DFT results

| Crystal | Space group | System | Functional | Phonon frequency below which 50% of the heat is carried for a grain size of 100 nm [cm-1] | Phonon frequency below which 90% of the heat is carried for a grain size of 100 nm [cm-1] |
|---|---|---|---|---|---|
| SmRhO3 | Pnma | at 600 K | r²SCAN | 82 | 310 |
| La2ScVS6 | P21/c | at 600 K | r²SCAN | 53 | 222 |
| Ga2Se5 | I4/m | at 300 K | r2SCAN+rVV10 | 53 | 141 |
| Mg2 Mn1 O8 P2 | P2₁/c, No. 14 | at 300 K | r2SCAN+U | 80 | 205 |
| Ba1 O5 Y2 Zn1 | Pnma, No. 62 | at 300 K | r²SCAN | 63 | 267 |
| P6 Sn2 Sr5 | Pbam, No. 55 | at 300 K | r2SCAN+rVV10 | 62 | 129 |
| Ba1 Sb2 Sr2 | P3̄m1, No. 164 | at 300 K | r2SCAN+rVV10 | 43 | 84 |
| MgGe(PO4)2 | C2/m | at 300 K | r²SCAN | 131 | 299 |